formula; space group; theory; remark; energy relative to the composition-weighted average of Mg2GeSiN4 and Zn2GeSiN4 in their Pc forms [meV/atom]
MgZn3Ge2Si2N8; P1; PBEsol+D3; doubtful: it includes the strain energy of another functional's geometry; 3.370